Calculated properties

rhombohedral ordered In₀.₅Ga₀.₅As₀.₅P₀.₅ [R3m] by DFT (r2SCAN) → energy of formation -0.41 eV/atom